Simulation summary

When the (010) surface of Ag8Cd3Ge4WTe12Se4 (space group Cm) is calculated with r2SCAN+rVV10, the work function is 5.1 eV. We ran DFT-r2SCAN on Sn2GeSi (space group I-42d) and found that its shear modulus is 39 GPa and its Young's modulus is 97 GPa. We ran HSE06+D3 on orthorhombic Cu2AgPS4 (space group Pmn21, #31) and found that its energy of formation is -0.3 eV per atom. When cubic Ru2TaY (space group Fm-3m, #225) is calculated with DFT-r2SCAN, the bulk modulus is 190 GPa. We ran the study of doping limits (r2SCAN, against HSE06's band edges) on Cu2ZrSe3 (space group C2/m) and found that its n-type doping limit below the conduction-band bottom is 0.38 eV and its p-type doping limit above the valence-band top is -0.05 eV. We ran r2SCAN+D4 on monoclinic BiTmTe3 (space group P21/m, #11) and found that its bulk modulus is 24 GPa. When hexagonal AlScCO (space group P63mc, #186) is calculated with DFT-r2SCAN, the energy of formation is -1.9 eV per atom. When tetragonal Ni4NbTi4P4 (space group I4/m, #87) is calculated with DFT-r2SCAN, the density is 6.38 g/cm³, the energy above competing phases is -1 meV/atom, the cohesive energy is 5.48 eV/atom and the states at Fermi level is 0.74 per eV per atom. When the (332) tetragonal ZnNiZr4 surface (space group I422, #97) (spin polarization neglected) is calculated with DFT-r2SCAN, the work function is 3.9 eV. We ran DFT-HSE06 on rhombohedral Bi6O8Se (space group R-3, #148) and found that its calculated band gap is 2.9 eV. We ran DFT-r2SCAN on a neutral O vacancy in La2W19O57 (space group P-1) and found that its change of the net moment by a vacancy is 0.00 μB. We ran r2SCAN+rVV10, against HSE06's band edges on I in an interstitial position in wurtzite InP (space group P63mc, #186) and found that its defect's donor level, below the conduction-band bottom is 0.18 eV and its defect's deepest level, from the nearer band edge is 0.18 eV. When monoclinic FeSrTeO6 (space group C2, #5) is calculated with r2SCAN+U, the calculated least direct gap is 0.59 eV. We ran DFT-r2SCAN on trigonal In12NF72P11 (space group P-3m1, #164) and found that its net moment is 0.0 μB per atom. We ran HSEsol on monoclinic ordered AgInTe0.875SeS0.125 (space group C2, #5) and found that its net moment is 0.0 μB per atom. We ran DFT-r2SCAN on orthorhombic Au2Pt2Mg7 (space group Imm2, #44) and found that its mean energy of a set of vacancies is 0.89 eV. We ran DFT-r2SCAN on Li in an interstitial position in trigonal Ni31Si12 (space group P321, #150) (remark: with one Ni atom pushed out of its site, with the framework broken) and found that its binding energy of one added Li atom is -0.07 eV. When the (100) tetragonal Th4Si3S surface (space group I4/mmm, #139) is calculated with DFT-r2SCAN, the work function is 3.4 eV. When the (321) cubic Rh3Ge7 surface (space group Im-3m, #229) is calculated with DFT-r2SCAN, the surface energy is 0.9 J/m². When a neutral N-site vacancy in hexagonal Hf4InN3 (space group P63/mmc, #194) is calculated with DFT-r2SCAN, the change of the net moment by a vacancy is 0.00 μB. We ran DFT-r2SCAN on Na5Au4Zn4 (space group I4/m) and found that its calculated band gap is 0.0 eV. We ran r2SCAN+rVV10 on the (110) tetragonal Cu3SbTe4 surface (space group I-42m, #121) and found that its surface energy is 0.4 J/m². When the (110) tetragonal NiRb2O2 surface (space group I4/mmm, #139) is calculated with DFT-r2SCAN (remark: on (110), C next to Ni, H to O), the energy of CH4's fragments side by side in r2SCAN is 0.64 eV. We ran DFT-r2SCAN on monoclinic Ni3P2 (space group C2/m, #12) and found that its bulk modulus is 180 GPa. We ran DFT-r2SCAN on monoclinic Ni5Co2 (space group C2/c, #15) and found that its net moment is 1.1 μB per atom. When the (110) orthorhombic GaNiY2Si5 surface (space group Amm2, #38) (spin polarization neglected) is calculated with DFT-r2SCAN, the surface energy is 1.2 J/m². When a Fe substitutional on vanadium in monoclinic V2O5 (space group C2/m, #12) is calculated with the study of a defect (r2SCAN+rVV10, against HSE06's band edges), the defect's formation energy in mid-gap, under the growth that favours it is 2.40 eV. When MgZr2N (space group R-3m) is calculated with DFT-PBEsol, the energy of formation is -1.0 eV per atom. We ran r2SCAN+rVV10 on a neutral Te-site vacancy in cubic ordered CdTe0.25Se0.75 (space group P-43m, #215) and found that its change of the net moment by a vacancy is 0.00 μB. We ran r2SCAN+U on monoclinic CoMg8Cu15O32 (space group C2/m, #12) (remark: the magnetic order is undecided) and found that its largest atomic moment is 1.78 μB, its magnetisation is 0.04 T and its lead of parallel spins over the best other order is 0.0 meV per magnetic atom. When rhombohedral TiMgN2 (space group R-3m, #166) is calculated with r2SCAN+rVV10, the electron mass in the lightest direction is 0.44 mₑ, the electron mass in the heaviest direction is 0.57 mₑ, the electrons' distance to the next band at their edge is 2.50 eV, the electrons' least distance to the next band, among the states near their edge is 2.37 eV, the distance from the electrons' edge to the other spin's is 0.00 eV and the hole mass in the lightest direction is 0.35 mₑ. When cubic Pt32N (space group Pm-3m, #221) (spin polarization neglected) is calculated with DFT-r2SCAN, the density is 20.81 g/cm³, the cohesive energy is 5.54 eV/atom and the states at Fermi level is 1.626 per eV per atom.